{"compound": "W at the Σ7 (321)[-111] symmetric tilt grain boundary in bcc Mo", "system": "substituting for Mo 2.3 Å from the boundary plane, one solute atom per 0.93 nm²", "method": "DFT (r2SCAN)", "remark": "this method missed its lab check", "segregation energy from a substitutional site in bulk Mo (negative if bound) [eV]": 0.09}